Computed values

[GGA-PBEsol] zincblende Al0.75Sc0.25N with 8.33% La cation substitution, zero external stress, random alloy modelled by one Al32Sc12La4N48 SQS (remark: not checked against measurements): unit-cell dimension a = 4.584 Å
[HSE06] GeSi3 (P-4m2), La on Si's site, an ordered alloy, on the 2g site with 2 Si + 2 Ge neighbours at a mean 2.38 Å: minimum La–Ge interatomic distance in charge state +1 = 2.81 Å, La displacement from the ideal lattice site, charge state +1 = 1.06 Å, minimum La–Si interatomic distance in charge state 0 = 2.91 Å, La displacement from the ideal lattice site, charge state 0 = 1.00 Å, minimum La–Si interatomic distance in charge state -1 = 2.82 Å, La displacement from the ideal lattice site, charge state -1 = 1.09 Å